Formula; System; Functional; Remark; Metastable transition level above valence band (+1/0) [eV]; Metastable transition level below conduction band (+1/0) [eV]
monoclinic HfO₂; Nb_{Hf}–V_{Hf} complex; HSE06; "the host may rearrange around Nb_Hf–v_Hf(+1); the host may rearrange around Nb_Hf–v_Hf(0); Nb_Hf–v_Hf can rearrange into a lower defect"; 1.88; 3.81